r2SCAN meta-GGA gives Ca3In2N4 (space group C2/c) a distance between the nearest indium and nitrogen atoms of 2.14 Å and a distance between the nearest calcium and nitrogen atoms of 2.38 Å.
r2SCAN meta-GGA predicts that HfNi₄Zn₈ (space group I4/mmm, No. 139) has an average volume per atom of 13 Å³ per atom.